a-In-Ga-O (cation ratio In:Ga = 3:1), In atom (bonded to 5 O; 3.51 Å from the defect) at an O vacancy holding one H (charge +1; as H on metal; the missing O was bonded to 3 In and 1 Ga; nearest metals Ga at 1.8 Å, In at 2.2 Å, In at 2.3 Å, In at 2.8 Å and Ga at 3.4 Å) | HSE06 on r2SCAN geometries (remark: such values missed their lab check, which had only other elements; a learned potential made the glass) | C_Q(¹¹⁵In): 180 MHz
amorphous multicomponent oxide with In, Ga and Zn cations in a mole ratio of 5:1:6, In atom (with a share of the trapped electrons; neighbours O at 2.13, 2.13 and 2.22 Å; nearest metal Ga at 2.95 Å; 1.57 Å from the defect) at an O vacancy (charge 0; the missing O was bonded to 2 In and 1 Ga; nearest metals In at 1.6 Å, Ga at 1.7 Å, In at 2.4 Å, Zn at 3.3 Å and In at 3.6 Å) | HSE06 on r2SCAN geometries (remark: such values missed their lab check, which had only other elements; a learned potential made the glass; it may ionize in a larger cell) | C_Q(¹¹⁵In): 256 MHz | asymmetry parameter of the nuclear quadrupole interaction: 0.58
amorphous multicomponent oxide with In, Ga and Zn cations in a mole ratio of 3:1:1, In atom (bonded to 5 O; 3.97 Å from the defect) at an O vacancy with one H 2.8 Å away (charge -1; as H on metal; the missing O was bonded to 3 In and 1 Ga; the metals nearest to the vacant site are Ga at 1.4 Å, In at 2.0 Å, In at 2.5 Å, In at 3.6 Å and Ga at 3.9 Å) | r2SCAN meta-GGA (remark: such values missed their lab check, which had only other elements; a learned potential made the glass; metals trap two of the electrons, and in HSE06 such forms are almost never as stable as charge +1) | C_Q(¹¹⁵In): 153 MHz | asymmetry parameter of the nuclear quadrupole interaction: 0.08
amorphous In-Zn oxide (In:Zn = 1:1), In atom (bonded to 5 O at 2.12 to 2.19 Å), defect-free, quenched sample 7 | r2SCAN with semicore states (remark: such values missed their lab check, which had only other elements; a learned potential made the glass) | C_Q(¹¹⁵In): 202 MHz